Computed values

Sr₃Mg₂As₄ (C2/m); DFT (PBEsol); GH 29.57 GPa; E_VRH 73.11 GPa; Γ-point frequency of the computational cell's topmost phonon branch 278.8 cm⁻¹; VRH Poisson's ratio 0.236; aggregate compressional wave velocity VP 4.428 km s⁻¹; polycrystalline shear wave velocity 2.602 km s⁻¹
RbK₃Zn₂Se₄ (Cm); MACE-MPA-0+D3(BJ) (machine-learned potential); GH 8.77 GPa; E_VRH 23.66 GPa; Γ-point frequency of the computational cell's topmost phonon branch 220.4 cm⁻¹; ΔH_mix relative to K₂ZnSe₂ (Ibam) and Rb₂ZnSe₂ (Ibam) 2.537 meV/atom; VRH Poisson's ratio 0.349; aggregate compressional wave velocity VP 3.206 km s⁻¹
Nb₆PdGa (Pm3̄); PET-OMat-S (machine-learned potential); GH 49.89 GPa; E_VRH 135.2 GPa; c11 263.0 GPa; c12 100.9 GPa; c44 35.65 GPa; VRH Poisson's ratio 0.355
MoMn₂Pt (P4/mmm); PET-OMat-S (machine-learned potential); GH 94.01 GPa; E_VRH 219.3 GPa; c11 192.3 GPa; c12 5.05 GPa; c13 112.7 GPa; c33 254.9 GPa
Mg₃ScGaO₆ (R3m); MACE-MPA-0 (machine-learned potential); GH 55.57 GPa; E_VRH 147.3 GPa; c11 219.5 GPa; c12 117.1 GPa; c13 93.77 GPa; c33 218.2 GPa
BaLaAl2O6 (Fm-3m); SevenNet-l3i5 (machine-learned potential); GH 78.38 GPa; E_VRH 203.3 GPa; c11 234.6 GPa; c12 132.6 GPa; c44 104.5 GPa; VRH Poisson's ratio 0.297
In₂Al₂P₃Sb (Pmm2); PET-OMat-S+D3(BJ) (machine-learned potential); GH 29.69 GPa; E_VRH 77.47 GPa; VRH Poisson's ratio 0.305; Vickers hardness HV from an empirical formula 4.483 GPa; aggregate compressional wave velocity VP 5.032 km s⁻¹; polycrystalline shear wave velocity 2.666 km s⁻¹
PtP₂ (C2/c); DFT (PBEsol); GH 78.29 GPa; E_VRH 199.0 GPa; VRH Poisson's ratio 0.271; aggregate compressional wave velocity VP 5.370 km s⁻¹; polycrystalline shear wave velocity 3.011 km s⁻¹; θD from elastic constants 392.1 K